First-principles data

Task: estimate the SevenNet-0+D3(BJ) (machine-learned potential) result for Cs2MgCoAg2S4 (C222).
Answer: shear modulus (Hill average) 10.54 GPa, Young's modulus (Hill average) 27.44 GPa, Poisson's ratio (Hill average) 0.302, longitudinal speed of sound in a polycrystal 2.840 km/s, transverse speed of sound in a polycrystal 1.514 km/s and elastic Debye temperature 172.2 K

Q: What does SevenNet-0 (machine-learned potential) give for Ga2AlNAs2 (P3m1)?
A: The shear modulus (Hill average) is 18.95 GPa, the Young's modulus (Hill average) is 51.98 GPa, the elastic constant C11 is 89.68 GPa, the elastic constant C12 is 69.71 GPa, the elastic constant C13 is 43.03 GPa and the elastic constant C33 is 115.1 GPa.

Q: What does MACE-MPA-0 (machine-learned potential) give for CoPd3Ni (Cm)?
A: The shear modulus (Hill average) is 61.95 GPa, the Young's modulus (Hill average) is 165.9 GPa, the Poisson's ratio (Hill average) is 0.339, the longitudinal speed of sound in a polycrystal is 4.926 km/s, the transverse speed of sound in a polycrystal is 2.430 km/s and the elastic Debye temperature is 338.4 K.

Q: What does PET-OMat-S (machine-learned potential) give for Ta5MoSi4 (P4/m)?
A: The shear modulus (Hill average) is 117.1 GPa, the Young's modulus (Hill average) is 295.7 GPa, the elastic constant C11 is 358.3 GPa, the elastic constant C12 is 139.4 GPa, the elastic constant C13 is 142.4 GPa and the elastic constant C33 is 307.4 GPa.

Q: What does MACE-MPA-0 (machine-learned potential) give for PuSn3 (Pm-3m) (remark: not the ground state)?
A: The shear modulus (Hill average) is 32.09 GPa, the Young's modulus (Hill average) is 84.44 GPa, the elastic constant C11 is 108.3 GPa, the elastic constant C12 is 60.26 GPa, the elastic constant C44 is 38.98 GPa and the Poisson's ratio (Hill average) is 0.316.

Task: estimate the PET-MAD-S 1.6 (machine-learned potential) result for FrRbK2Cl4 (P2/m).
Answer: shear modulus (Hill average) 9.38 GPa, Young's modulus (Hill average) 23.64 GPa, Poisson's ratio (Hill average) 0.261, longitudinal speed of sound in a polycrystal 3.091 km/s, transverse speed of sound in a polycrystal 1.759 km/s and elastic Debye temperature 176.0 K

Task: estimate the MACE-MPA-0 (machine-learned potential) result for Ru5Ga3 (Cmmm).
Answer: shear modulus (Hill average) 77.41 GPa, Young's modulus (Hill average) 209.8 GPa, Poisson's ratio (Hill average) 0.355, longitudinal speed of sound in a polycrystal 5.725 km/s, transverse speed of sound in a polycrystal 2.713 km/s and elastic Debye temperature 376.2 K

Task: estimate the PBEsol result for SiSn (P63mc).
Answer: shear modulus (Hill average) 38.18 GPa, Young's modulus (Hill average) 94.96 GPa, elastic constant C11 117.1 GPa, elastic constant C12 39.01 GPa and elastic constant C13 28.68 GPa